{"formula": "AlBaGeH", "sg": "P3m1", "case": "-2.25% strain along [0001], no Poisson relaxation", "xc": "DFT-LDA", "strain energy per atom [meV atom⁻¹]": 2.162, "uniaxial tensile stress (negative in compression) [GPa]": -1.536}